Simulation summary

- AgRhCa₄ [P4/mmm]: DFT-r2SCAN electronic density of states at the Fermi level N(EF) 0.37 per eV per atom